Calculated properties

Ta2MoSe6 (C2/m) was studied in r2SCAN+rVV10, where its resistivity times mean free path along worst axis equals 148 ×10⁻¹⁶ Ω m².